Crystal	Symmetry	Case	Theory	Remark	Result
thermal ALD of CoSi2 on Co/Si-terminated CoSi2(110) from Co(EtCp)2, then SiH2I2	-	doses: 10 Pa for 2 s then 100 Pa for 10 s, with 5 s purges	a mean-field microkinetic model on RPBE//rev-vdW-DF2 (worse than guessing on published processes)	this model missed its lab check; growth from the precursor alone may be false; the model has no sink for the precursor's carbon, so any that stays limits growth; no growth of CoSi2; that may be false, as this functional puts deposition too far uphill	net growth per cycle (GPC) of Co at 100 °C 0.00 atoms/nm²; net growth per cycle (GPC) of Si at 100 °C 0.00 atoms/nm²; net growth per cycle (GPC) of Co at 200 °C 0.00 atoms/nm²; net growth per cycle (GPC) of Si at 200 °C 0.00 atoms/nm²; net growth per cycle (GPC) of Co at 300 °C 0.00 atoms/nm²; net growth per cycle (GPC) of Si at 300 °C 0.0065 atoms/nm²
5-layer stack of MoS2 in AbA BcB AbA BaB CbC stacking	-	stacking written from the bottom layer up, anion sites capitalized	optB86b-vdW	not checked against measurements; this method probably binds layers somewhat too strongly	interlayer binding energy E_b per interface 25.26 meV Å⁻²
(001)-oriented polar orthorhombic ZrO2 film (space group Pca2_1) between two short-circuited NiAl(110) electrodes	-	8-cation-layer monodomain film, abrupt interfaces, CsCl-type NiAl electrodes strained to match, cubic fluorite as the polarization reference	PBEsol on r2SCAN+rVV10 geometries	the same calculation in r2SCAN+rVV10 missed its lab check; the electrode is strained by up to 7.8%; an electrode reconstructed; includes any change in the interface's bonding	switching-induced shift of the electron injection barrier (P away from minus toward the electrode) 0.20 eV
perovskite (SrTiO3)_8 containing 1 Sr-site Ba and 1 Ti-site Zr	-	one quasi-random cell, stress-free, space group R3, pseudocubic axes a ≤ b ≤ c	DFT (LDA)	not checked against measurements; the cell is polar, so this may be a frozen ferroelectric's response; omits the quantum motion that keeps real SrTiO3 non-polar; includes local shifts around the defects	ionic polarization calculated from formal charges 14.9 μC/cm2
4H-silicon carbide	-	complex of boron at the silicon position and magnesium at the silicon position (B_Si–Mg_Si), 4H polytype, charge 0, spin 3/2, on the quasi-cubic site of Si and the quasi-cubic site of Si, about C1 symmetry, nucleus: B with 4 C at 1.67 to 1.77 Å, part of the defect, 1.67 Å from the atom with the most spin	hybrid DFT (HSE06)	the ground state is unsure; in a test radical the isotropic part was over 25% off the all-electron value	principal ¹¹B hyperfine coupling constant of smallest magnitude -5.96 MHz; middle ¹¹B hyperfine tensor eigenvalue (ordered by magnitude) -7.52 MHz; boron-11 HFC principal value (largest in magnitude) -8.48 MHz; core-polarization correction to the ¹¹B Fermi-contact hyperfine coupling -0.06 MHz
alpha-quartz silica	-	complex of carbon at the oxygen position and interstitial lithium (C_O–Li_i), net charge -1 e	DFT (r2SCAN)	such values missed their lab check	initial-state ΔBE(Si 2p) vs. defect-free crystal (single atom at r = 0.7 Å from defect center) -1.65 eV; initial-state ΔBE(O 1s) vs. defect-free crystal (single atom at r = 1.1 Å from defect center) -0.69 eV; initial-state O 1s BE shift vs. pristine bulk (one atom at 1.8 Å from the defect center, lower-valued of 2 distinct environments there) -1.33 eV; initial-state O 1s core-level binding energy shift relative to the pristine crystal for an atom 1.8 Å from the defect center (higher value of 2 inequivalent site types at that distance) -1.19 eV; initial-state ΔBE(O 1s) vs. defect-free crystal (single atom at r = 2.7 Å from defect center) -3.59 eV; initial-state ΔBE(O 1s) vs. defect-free crystal (single atom at r = 3.3 Å from defect center) -1.02 eV
antipolar Hf0.5Zr0.5O2 (orthorhombic, Pbca, No. 61) with site occupancies of 3.12% Al (cation) and 1.56% H (anion)	-	no applied stress, one SQS realization with cell contents Zr16Hf15AlO63H	r2SCAN+rVV10	-	effective coordination number of H 3.0; average bond length of H 2.118 angstrom; effective coordination number of O 3.4; average bond length of O 2.131 angstrom
sigma-9 (114)[1-10] symmetric tilt grain boundary in bcc Mo containing Li	-	A = 0.84 nm² per solute	DFT (r2SCAN)	this method missed its lab check	minimum segregation energy over all sites, relative to a substitutional site in bulk Mo (negative if bound) -0.72 eV
hydroxyl-terminated monoclinic HfO2(-111) with 2.3 terminal and 2.3 bridged OH per nm²	-	band of the bend of OH bonded to two Hf (the higher in wavenumber of 2 such; 2 modes per cell) at the reacting site before the step O-H* + Si(nPr)Cl3 → O-Si(nPr)Cl2* + HCl, in-plane cell area of 1.3 nm²	r2SCAN+rVV10	such values missed their lab check in r2SCAN+rVV10	lowest harmonic frequency in the band 1081 cm⁻¹; highest harmonic frequency in the band 1089 cm⁻¹
an α-In2Se3-type monolayer of In2SSe2 (S-In-Se-In-Se from the bottom)	-	relaxed from a polar start, fourfold metal below and sixfold above	DFT (r2SCAN)	not checked against measurements; another form is lower than the polar one	lattice parameter a 3.993 angstrom; thickness d (outermost atomic plane to outermost atomic plane) 6.63 angstrom; out-of-plane offset of the central anion from the metals' mean height, positive upward 0.404 angstrom; vertical 2D polarization (up is positive) -11.15 pC/m; step in the planar-averaged electrostatic potential, upper vacuum minus lower -1.259 V
the reaction SiH2I2* → SiH2I* + I* on Si-terminated TaSi2(10-12) precovered with 11.8 Si per nm²	-	1.53 nm² cell	harmonic transition-state theory on r2SCAN+rVV10//rev-vdW-DF2	the same calculation in rev-vdW-DF2 missed its lab check on clean surfaces' barriers	lg(k_fwd/s⁻¹) at 200 °C 8.4; lg(k_fwd/s⁻¹) at 300 °C 9.1; lg(k_fwd/s⁻¹) at 400 °C 9.6; log10 of the reverse rate coefficient in s⁻¹ per surface site at 300 °C, for unit coverages of the reacting species -3.4; log10 γ at 300 °C, γ = reaction probability per gas-surface collision -2.2
amorphous Ga-Zn-O with Ga:Zn = 1:5	-	O atom (bonded to 1 Ga and 3 Zn; 2.60 Å from the defect) at an O vacancy holding one H (charge +1; as H on metal; the missing O was bonded to 1 Ga and 3 Zn; nearest metals Zn at 1.9 Å, Ga at 2.0 Å, Zn at 2.0 Å, Zn at 2.4 Å and Zn at 3.1 Å)	DFT (r2SCAN)	not checked against measurements; a learned potential made the glass; without the cell's charged background, about 0.2 eV higher per unit of positive charge; with the core hole its sign may differ	initial-state ΔBE(O 1s) vs. the O mean in the defect-free film -0.42 eV; initial-state ΔBE(O 1s) vs. the same atom without the defect -0.29 eV
the reaction Ru(CH2CHCHCH2)(PhEt)* → Ru(cyclo[C(CH2CH2)CHCHCHCHCH])(CH2CHCHCH2)* + H* on Ru(10-15) precovered with 5.9 NH per nm²	-	1.69 nm² cell, PhEt: ethylbenzene	rev-vdW-DF2	this method missed its lab check on clean surfaces' barriers; the barrier may be far too high, as the path may not begin at the reactant's lowest pose; the layer rearranges into a higher form than its reference, and a lower one may exist; the search may have missed a lower arrangement of the layer; it binds differently on the clean surface	difference in gas-referenced transition-state energy between the covered and clean surfaces (covered − clean) 1.91 eV
Ge(111), with one H on each top Ge atom	-	etch step (*Ge)GeF3 + F(g) → *Ge• + GeF4(g) (F• breaking the last Ge-Ge back bond; once the site has reacted with 2 HF), 1.25 nm² cell	rev-vdW-DF2//r2SCAN+rVV10	not checked against measurements; its electronic state is in doubt	reaction energy at infinite separation of both reactants and products -3.36 eV; energy of the adsorbed product state with respect to the separated reactants -3.59 eV; ΔE_des of the gaseous product 0.23 eV
vanadium nitride	P-6m2, hexagonal	bound Cl–vacancy pair, with the vacancy on the N site,, chlorine with 6 V and 8 N in its coordination shell	r2SCAN+rVV10 on rescaled r2SCAN geometries	not checked against measurements; the lowest interstitial has a host atom off its site, which may take a high barrier to reach; in the undisturbed crystal it would dissolve less, bind to vacancies much more strongly and perhaps move faster; the small cell strains the interstitial, raising its energy	ZPE-uncorrected E_bind(Cl_i–vacancy) with attraction taken as positive 8.44 eV; E_b(Cl–vacancy) for interstitial Cl (positive = bound, incl. r²SCAN ZPE) 8.44 eV
amorphous In-Zn-O with In:Zn = 1:2	-	O atom (bonded to 3 In and 1 Zn; 3.00 Å from the defect) at an O vacancy holding two H (charge 0; as two H on metals; the missing O was bonded to 1 In and 3 Zn; nearest metals Zn at 1.8 Å, In at 1.8 Å, Zn at 2.2 Å, Zn at 2.7 Å and In at 3.2 Å)	DFT (r2SCAN)	such values missed their lab check; a learned potential made the glass	¹⁷O NMR quadrupolar coupling parameter C_Q 1.98 MHz; quadrupolar asymmetry parameter η_Q 0.81
thermal ALD of Ti5Si3 from sequential [Ti(CH3CH(CH3)O)4] and then SiH3Cl pulses on mixed Si/Ti-terminated Ti5Si3(0001)	-	doses: 10 Pa for 2 s then 100 Pa for 10 s, with 5 s purges	a mean-field microkinetic model on rev-vdW-DF2 (worse than guessing on published processes)	this model missed its lab check; the model has no sink for the precursor's carbon, so any that stays limits growth; no growth of Ti5Si3, with solid SiO2 favoured; that may be false, as this functional puts deposition too far uphill	net growth per cycle (GPC) of Si at 200 °C 0.00 atoms/nm²; net growth per cycle (GPC) of Ti at 200 °C 0.00 atoms/nm²; net growth per cycle (GPC) of Si at 300 °C 0.00 atoms/nm²; net growth per cycle (GPC) of Ti at 300 °C 0.00 atoms/nm²
F2 adsorbed on bare rutile SnO2(110)	-	coverage 0.78 per nm², reacted: split into 2 × F (on Sn), 1 F-F bond opened	rev-vdW-DF2//r2SCAN+rVV10	not checked against measurements; depends on the slab's thickness	reactive chemisorption energy, gas-phase reference (negative = exothermic) -4.04 eV
amorphous In-Ga oxide (In:Ga = 1:1)	-	Ga atom (neighbours O at 1.82, 1.83 and 1.86 Å; H at 1.60 Å; nearest metal Ga at 3.13 Å; 1.6 Å from the defect) at an O vacancy with one H 2.1 Å away (charge -1; as H on metal; the missing O was bonded to 3 Ga; the metals nearest to the vacant site are Ga at 1.7 Å, In at 1.7 Å, Ga at 2.7 Å, Ga at 3.3 Å and Ga at 3.4 Å)	DFT (r2SCAN)	not checked against measurements; a learned potential made the glass; metals trap two of the electrons, and in HSE06 such forms are almost never as stable as charge +1; includes a lasting rearrangement of the glass; without the cell's charged background, about 0.2 eV higher per unit of positive charge; with the core hole its sign may differ	initial-state ΔBE(Ga 1s) vs. the Ga mean in the defect-free film -0.16 eV; initial-state ΔBE(Ga 1s) vs. the same atom without the defect -0.07 eV
aqueous-phase Si–N bond breaking by HF in silicon nitride modeled by the SiF3-NHSiH3 cluster	-	associative pathway, 2 additional explicit waters, etchant concentration 1 mol/L	r2SCAN-D4/SMD//B3LYP-D4	this method missed its lab check; rough, as its top isn't a saddle; ωB97M-V's Si-N barriers are far below those from measured etch rates	overall free-energy barrier ΔG‡ (25 °C, largest climb from the reactants or any earlier minimum) 41.5 kJ mol⁻¹; base-10 logarithm of the per-bond Eyring rate in s⁻¹ at 25 °C and an etchant concentration of 1 mol L⁻¹ 5.5
dissociation of SiH2I* into SiH2* and I* on the Si-terminated HfSi(210) surface (lattice parameters b < c < a)	-	-	harmonic transition-state theory on optB88-vdW//rev-vdW-DF2	the same calculation in rev-vdW-DF2 missed its lab check on barriers	lg(k_fwd/s⁻¹) at 200 °C 12.5; lg(k_fwd/s⁻¹) at 300 °C 12.5; lg(k_fwd/s⁻¹) at 400 °C 12.5; log10 of the reverse rate coefficient in s⁻¹ per surface site at 300 °C, for unit coverages of the reacting species 10.4
an extra B atom in amorphous Ti35Si22N43	-	in one cell, at the most stable site, with nearby atoms N 1.46, Ti 2.08, Ti 2.37, Ti 2.47 Å away	DFT (r2SCAN)	a most stable site has a host atom moved to another place, and a lower one may have been missed; a learned potential made the glass	net Bader charge of the boron atom -0.07 e; approximate V̄_B per atom 5.9 Å^3; Δμ_cell from adding B 1.01 μB; largest displacement of any host atom (here N) 1.52 angstrom
hexagonal gallium nitride	-	interstitial gold (Au_i), charge 0, spin 1/2, about C1 symmetry, nucleus: N with 4 Ga at 1.90 to 1.96 Å, 1.9 Å from the atom with the most spin	hybrid DFT (HSE06)	-	¹⁴N isotropic hyperfine coupling constant 26.5 MHz; ¹⁴N anisotropic hyperfine constant b (A∥ = a + 2b) 3.52 MHz; quadrupolar coupling constant C_Q for nitrogen-14 -1.19 MHz; electric field gradient asymmetry parameter 0.68; ∫(ρ↑ − ρ↓) dV over the atom's Voronoi cell 0.071 electrons; l = 0 projected spin population in the atom's PAW sphere 0.009 electrons
zirconium nitride	Fm-3m, cubic	sheared along [100] on (001), cell otherwise free to relax	DFT (r2SCAN)	-	true shear stress τ at γ = 35% 30.0 GPa